DFT results

Compound	Space group	Method	Enthalpy of formation [eV per atom]
yttrium monoselenide (YSe)	P63/mmc	r²SCAN	-1.95